Formula  Symmetry  Case  Functional  Remark  Result
Hf2FeIr  P4/mmm  neutral Fe vacancy, 32-atom cell  PBEsol  -  density of states within about 0.4 eV of the Fermi energy 0.587 states/eV per atom; spin polarization P close to the Fermi level 24.08 %; total magnetization of the cell 3.648 Bohr magnetons; maximum local spin moment 1.141 Bohr magnetons
tetragonal TiNbC<sub>2</sub>  P4/mmm  neutral Ti<sub>Nb</sub>, supercell size: 32 atoms  r2SCAN  -  density of states within about 0.4 eV of the Fermi energy 0.276 states/eV per atom
monoclinic Pd<sub>5</sub>Au (100)  C2/m  9.0 Å thin film  PBEsol  -  electron work function 5.4 eV
trigonal YScCu<sub>2</sub>O<sub>4</sub> (11-20)  P-3m1  5.0 Å thin film  r2SCAN  -  conduction band minimum below the vacuum level 1.8 eV
orthorhombic In<sub>2</sub>GaAl<sub>3</sub>Sb<sub>6</sub>  Pmm2  Sn<sub>Al</sub> (site 1 of 2), 1 in every 6 substituted  LAK  doubtful: it includes the strain energy of another functional's geometry  substitutional energy 0.9 eV
tetragonal BaZnGe<sub>3</sub> (100)  I4mm  9.4 Å thin film  BLYP  -  electron work function 2.9 eV
monoclinic KNa<sub>2</sub>PO<sub>3</sub>S  Cm  neutral Vac<sub>K</sub>, supercell size: 32 atoms  r2SCAN  -  mean outward displacement of first-shell atoms from the defect site 0.114 Å; maximum host-atom displacement 0.442 Å
rhombohedral CsRbSn<sub>2</sub>O<sub>3</sub>  R-3m  neutral Vac<sub>Sn</sub>, supercell size: 28 atoms  r²SCAN+D3(BJ)  doubtful: the moment doesn't fit the electron count, so bands are partly filled on this k-mesh  calculated maximum bandgap in the neighbourhood of the Fermi energy 1.749 eV; calculated HOMO-LUMO gap 0.000 eV